ZrWCo4Ga2 [R-3m, no. 166] by r2SCAN → ΔE_f -0.27 eV per atom
MnIrPtZn [P4mm, no. 99] by r2SCAN → ρ_calc 15.11 g/cm^3, cohesive energy 4.89 eV per atom, density of states at the Fermi level 0.435 per eV per atom
LuCo4B [P6/mmm, no. 191], double counting: fixed, kelvin: 600 by PBEsol+DMFT at 600 K with a fixed double counting, paramagnetic → E_g (DMFT, paramagnetic) 0.0 eV, mass enhancement m*/m from DFT+DMFT 2.0, Sommerfeld parameter γ per f.u. in dynamical mean-field theory (DMFT) 51.3 mJ/(mol K²), maximum persistent local moment μ_loc (one Cartesian component, paramagnetic DMFT) 0.9 Bohr magnetons, maximum DMFT instantaneous local moment √⟨m_z²⟩ 1.63 Bohr magnetons
CaVO3 [P-1, no. 2] by r²SCAN+U → mean atomic volume 10.8 A^3/atom
HfZrFe2H6 [Amm2, no. 38] by r2SCAN → ρ_calc 8.14 g/cm^3, decomposition energy ΔE_d (compound minus competing phases) 50 meV per atom, cohesive energy 3.88 eV per atom, density of states at the Fermi level 0.24 per eV per atom
CeUNi2Al [Cmmm], no spin by r2SCAN → ΔE_f -0.27 eV per atom
Ca2H(BH4)3 [I-4m2, no. 119] by HSE06 → calculated direct band gap 4.83 eV
NaCaAs [Pnma] by r²SCAN+rVV10 → bulk modulus B 29 GPa
CdTc2Te3 [I-4m2] by r²SCAN+rVV10 → magnetic moment 0.00 Bohr magnetons per atom
LiC3O6(PF6) [R-3] by r2SCAN → calculated direct band gap 7.39 eV
KLiS [P4/nmm] by HSE06 → calculated direct band gap 4.30 eV
KNa5O3 [R-3m, no. 166] by r²SCAN+rVV10 → mean atomic volume 15.4 A^3/atom
NaMn2AsS [I4mm, no. 107] by r2SCAN → maximum altermagnetic splitting ΔE_max 0.63 eV, average altermagnetic spin splitting 0.310 eV, E(lowest non-altermagnetic order) − E(lowest altermagnetic order) 3.4 meV per magnetic atom
Mg3Rh3PtBi [R-3m, no. 166] by r2SCAN → ρ_calc 10.24 g/cm^3, cohesive energy 4.18 eV per atom, density of states at the Fermi level 0.39 per eV per atom
KAuHg [Imma, no. 74] by r2SCAN → ρ_calc 9.20 g/cm^3, cohesive energy 1.87 eV per atom, density of states at the Fermi level 0.176 per eV per atom
Fe3Ir4Al [P4/mmm, no. 123] by r2SCAN → max. atomic moment 3.45 Bohr magnetons, spontaneous magnetization 0.53 T, magnitude of the spin polarization at the Fermi level 4 %, ferromagnetic stabilization energy relative to the lowest competing magnetic order -91 meV per magnetic atom